amorphous As₂Se₃ network, reaction As-Se + HF → As-F + H-Se of one molecule with one As-Se bond, scission of one 2.43 Å bond chosen for its low-energy product, with 3 Se around the attacked arsenic and 2 As subtending 88° at the leaving selenium
functional: PBE0-D3(BJ) on r2SCAN+rVV10 geometries
remark: a learned potential made the glass
theoretical supercell bandgap at the Γ point prior to insertion of the molecule: 2.62 eV
theoretical Eg(Γ) of the cell in the reactant complex: 2.60 eV
theoretical product-state energy gap of the cell at the Gamma point: 2.60 eV